DFT results

Compound & Case & Theory & Remark & Zn 2p3/2 binding energy (referenced to the vacuum level of the adsorbate-free surface, calibrated to one measured line) [eV] \\
\hline
hydroxyl-terminated wurtzite ZnO(0001) with bridging OH at a surface density of 5.6 nm⁻² & surface Zn atom (bonded to 4 O; 1.3 Å below the adsorbate-free surface's top heavy atom; one of 2 alike) beside intact adsorbed AlCl3, areal coverage of 0.92 per square nanometer & HSE06 ΔSCF on r²SCAN+rVV10 geometries & its lab check passed, but had no case like this; the slab has an unscreened polarization field; partly dissociated, with a bond stretched by over 18%; the slab's own field lowers the top's lines by roughly 0.2 eV against the substrate's; its calibration, in a metal, may not carry over; at best metastable, as a reacted form is lower; a bond of the surface opens & 1024.76 \\